Simulation summary

Task: estimate the DFT-r2SCAN result for In2BAl2N5 (space group R3m).
Answer: average volume per atom 12 Å3/atom

Task: estimate the LDA (VWN) result for the V-Co-Al compound VCo3Al2 (space group P4/mmm).
Answer: average DOS within approximately ±0.2 eV of the Fermi level 1.007 states/eV per atom, degree of spin polarisation around EF 26.86 % and maximum atom-resolved spin moment 0.502 μ_B

Task: estimate the PET-OMat-S (machine-learned potential) result for BiO2 (bismuth oxide) (space group C2/c) (-1.6% axial strain in the [100] direction).
Answer: wavenumber of the lowest-lying optical phonon at the Brillouin zone centre (negative if imaginary) 50.65 1/cm

Task: estimate the DFT-PBEsol result for KBa2PO (space group P4/mmm).
Answer: formation enthalpy -1.4 eV atom⁻¹